Crystal  Space group  System  Method  Result
tetragonal Ti₂Pt₉Zn  No. 123  -  PBEsol  cell length a 3.891 angstrom; unit-cell parameter c 11.64 angstrom
La3RhPt2Sn3  P31m  -  r²SCAN  cell length a 7.652 angstrom; unit-cell parameter c 4.192 angstrom
BiNbO4  P-1  Ce substituting for Nb (site 2 of 2), 1 in 4  PBEsol  cell length a 5.475 angstrom; b-axis length 7.706 angstrom; unit-cell parameter c 7.837 angstrom; average bond length at the dopant site (6 nearest neighbors) 2.250 angstrom; ΔV_atom/V_atom 1.221 %
L10 TiAl  -  La_Ti center, site fraction 1/16  r²SCAN  cell length a 2.851 angstrom; unit-cell parameter c 4.089 angstrom; average bond length at the dopant site (12 nearest neighbors) 2.981 angstrom; ΔV_atom/V_atom 3.509 %
monoclinic Hf₃Ta₄NbC₈  No. 10  B_C center (next to 3 Hf, 1 Nb and 2 Ta), site fraction 1/16  r²SCAN  cell length a 6.421 angstrom; b-axis length 3.202 angstrom; unit-cell parameter c 9.066 angstrom; average bond length at the dopant site (6 nearest neighbors) 2.278 angstrom; ΔV_atom/V_atom 0.566 %
rhombohedral LaAlO₃  No. 167  Ti_La center, site fraction 1/8  r²SCAN  cell length a 5.349 angstrom; unit-cell parameter c 13.12 angstrom; average bond length at the dopant site (12 nearest neighbors) 2.597 angstrom; ΔV_atom/V_atom -0.655 %
cubic FeAl  No. 221  Os_Fe center, site fraction 1/16  PBEsol  cell length a 2.868 angstrom; average bond length at the dopant site (8 nearest neighbors) 2.525 angstrom; ΔV_atom/V_atom 1.279 %
hexagonal SrAs  No. 187  -  r²SCAN  cell length a 4.856 angstrom; unit-cell parameter c 6.092 angstrom; mass density 4.338 g/cm3; mean nearest-neighbor separation 2.912 angstrom; shortest interatomic contact 2.627 angstrom
Ca2Cu3NiAs4  P-4m2  Fe substituting for Cu (4-fold site), 1 in 12  r²SCAN  cell length a 4.178 angstrom; unit-cell parameter c 9.911 angstrom; average bond length at the dopant site (4 nearest neighbors) 2.412 angstrom; ΔV_atom/V_atom 0.097 %
tetragonal BaIn₄Ga₃  No. 123  Sr_Ba center, site fraction 1/4  r²SCAN  cell length a 4.969 angstrom; unit-cell parameter c 8.269 angstrom; average bond length at the dopant site (18 nearest neighbors) 3.719 angstrom; ΔV_atom/V_atom -0.607 %
hexagonal Hf₃Ti₃Ge₂Si  No. 189  -  r²SCAN  cell length a 6.999 angstrom; unit-cell parameter c 3.709 angstrom; mass density 8.997 g/cm3; mean nearest-neighbor separation 2.660 angstrom; shortest interatomic contact 2.520 angstrom
tetragonal LaNi₂BiSb  No. 129  -  r²SCAN  cell length a 4.568 angstrom; unit-cell parameter c 10.15 angstrom; mass density 9.206 g/cm3; mean nearest-neighbor separation 2.693 angstrom; shortest interatomic contact 2.485 angstrom
Zr3Pd5  P4/mmm  Cd substituting for Pd (site 2 of 3), 1 in 20  r²SCAN  cell length a 3.469 angstrom; unit-cell parameter c 11.78 angstrom; average bond length at the dopant site (10 nearest neighbors) 2.880 angstrom; ΔV_atom/V_atom 0.894 %
tetragonal MgCu₂SbS₄  No. 121  -  r²SCAN  cell length a 5.576 angstrom; unit-cell parameter c 10.96 angstrom
orthorhombic CsI₂Br  No. 62  -  HSE06  cell length a 11.10 angstrom; b-axis length 6.869 angstrom; unit-cell parameter c 9.976 angstrom; mass density 4.074 g/cm3; mean nearest-neighbor separation 3.044 angstrom; shortest interatomic contact 2.808 angstrom
pyrite-type MgO₂  -  Ti_Mg center, site fraction 1/16  HSE06  cell length a 4.845 angstrom; average bond length at the dopant site (6 nearest neighbors) 2.102 angstrom; ΔV_atom/V_atom 0.730 %
B2 RhAl  -  Nb_Al center, site fraction 1/16  r²SCAN  cell length a 2.996 angstrom; average bond length at the dopant site (8 nearest neighbors) 2.615 angstrom; ΔV_atom/V_atom 1.853 %
trigonal Mg₃Y₃Rh₂Zn  No. 157  Hf_Y center, site fraction 1/9  r²SCAN  cell length a 7.389 angstrom; unit-cell parameter c 3.982 angstrom; average bond length at the dopant site (11 nearest neighbors) 3.060 angstrom; ΔV_atom/V_atom -1.446 %
YSc4AlN6  Pmmm  In substituting for Sc (site 1 of 2), 1 in 8  r²SCAN  cell length a 3.177 angstrom; b-axis length 4.574 angstrom; unit-cell parameter c 9.613 angstrom; average bond length at the dopant site (6 nearest neighbors) 2.373 angstrom; ΔV_atom/V_atom 0.792 %
orthorhombic SmAg₂Si₂  No. 69  -  PBEsol  cell length a 5.935 angstrom; b-axis length 5.948 angstrom; unit-cell parameter c 10.51 angstrom
Ga3N2P  P31m  C substituting for N (site 2 of 2), 1 in 12  r²SCAN  cell length a 5.894 angstrom; unit-cell parameter c 5.626 angstrom; average bond length at the dopant site (4 nearest neighbors) 1.955 angstrom; ΔV_atom/V_atom 0.313 %
hexagonal ScAgSn  No. 186  In_Sn center, site fraction 1/12  r²SCAN  cell length a 4.581 angstrom; unit-cell parameter c 7.101 angstrom; average bond length at the dopant site (10 nearest neighbors) 3.002 angstrom; ΔV_atom/V_atom 0.043 %
Nb₂WS₄Se₂  -  Sb_Se center in a sheet, site fraction 1/8  r²SCAN  cell length a 5.767 angstrom; b-axis length 10.02 angstrom; separation of the outermost nuclei along the surface normal 3.800 angstrom; average bond length at the dopant site (3 nearest neighbors) 2.893 angstrom; ΔA_atom/A_atom -0.573 %
hexagonal La₃TiAlS₇  No. 173  Se_S center (site 3 of 3), site fraction 1/14  r²SCAN  cell length a 10.15 angstrom; unit-cell parameter c 6.329 angstrom; average distance from the dopant site to its nearest neighbor 2.387 angstrom; ΔV_atom/V_atom 0.658 %